Relaxed structures from a DFT study of the gas-phase reaction Hf(CH3)2Cp2 + SiH(NH2)3 → HfH(CH3)2Cp + Si(NH2)3(cyclo[CHCHCHCHCH]); second reactant: a molecular model of a hydride on nitride, surface modeled: silicon nitride

They can include metastable forms and fragments. Learned potentials proposed many of the starting structures.

The products' complex (12 C, 23 H, 1 Hf, 3 N and 1 Si atoms, singlet), relaxed in ωB97X-D3(BJ):
40
pbc="F F F"
Hf 0.07 -0.444 1.515
C 0.174 1.192 3.1
H -0.806 1.332 3.596
H 0.886 0.919 3.902
H 0.489 2.185 2.732
C 2.318 -0.75 1.105
H 2.613 -1.804 0.947
H 2.836 -0.432 2.032
H 2.774 -0.175 0.278
C -1.023 2.573 -2.635
H -0.929 3.425 -1.958
C -1.301 1.176 -2.196
H -2.104 1.027 -1.459
C -1.391 0.415 -3.475
H -1.626 -0.649 -3.546
C -1.081 1.245 -4.506
H -1.018 0.964 -5.559
C -0.852 2.588 -3.983
H -0.591 3.458 -4.588
C -1.432 -2.472 1.71
H -2.162 -2.645 0.92
C -0.101 -2.952 1.747
H 0.386 -3.566 0.989
C 0.505 -2.475 2.937
H 1.533 -2.658 3.248
C -0.456 -1.708 3.638
H -0.3 -1.195 4.585
C -1.648 -1.695 2.874
H -2.563 -1.157 3.12
N 1.708 0.71 -2.327
H 1.78 0.131 -3.151
H 2.069 1.632 -2.525
Si 0.293 0.585 -1.374
H -1.51 0.152 0.594
N 0.595 1.465 0.101
H 1.544 1.76 0.29
H -0.069 2.171 0.385
N 0.148 -1.088 -0.894
H -0.712 -1.566 -1.115
H 0.954 -1.678 -1.056

The products' complex (12 C, 23 H, 1 Hf, 3 N and 1 Si atoms, singlet), relaxed in ωB97X-D3(BJ):
40
pbc="F F F"
Hf -0.05 -1.057 1.226
C 1.451 -1.236 2.9
H 2.387 -1.584 2.412
H 1.681 -0.248 3.342
H 1.256 -1.93 3.732
C -1.424 0.729 1.628
H -2.342 0.77 1.015
H -1.768 0.63 2.677
H -0.952 1.725 1.557
C -0.339 1.086 -1.708
H -0.821 0.195 -1.272
C -0.239 1.054 -3.2
H 0.192 0.224 -3.762
C -0.708 2.223 -3.702
H -0.725 2.51 -4.756
C -1.202 3.05 -2.6
H -1.649 4.04 -2.712
C -1.031 2.38 -1.431
H -1.32 2.72 -0.436
C -0.868 -3.312 0.44
H -0.394 -3.757 -0.432
C -0.459 -3.471 1.783
H 0.391 -4.058 2.131
C -1.343 -2.718 2.605
H -1.288 -2.63 3.69
C -2.292 -2.095 1.767
H -3.102 -1.442 2.09
C -1.985 -2.437 0.426
H -2.522 -2.097 -0.461
N 2.018 2.719 -1.326
H 1.411 3.431 -1.699
H 2.997 2.928 -1.432
Si 1.443 1.136 -1.061
H 0.735 -1.473 -0.444
N 1.399 0.722 0.675
H 2.331 0.428 0.957
H 1.146 1.513 1.258
N 2.59 0.04 -1.7
H 2.986 0.238 -2.607
H 2.412 -0.945 -1.569
